Simulation summary

When TaNb$_2$Se$_6$H$_3$ (Cm, monoclinic) is calculated with HSE06+D3, the mean nearest-neighbour (NN) distance of tantalum for a coordination number of 3 is 1.965 angstrom and the mean nearest-neighbour (NN) distance of niobium for a coordination number of 3 is 1.954 angstrom.
We ran HSE06+D3 on Ta$_2$NbSe$_6$H$_3$ (Cm, monoclinic) and found that its mean nearest-neighbour (NN) distance of tantalum for a coordination number of 3 is 1.964 angstrom and its mean nearest-neighbour (NN) distance of niobium for a coordination number of 3 is 1.952 angstrom.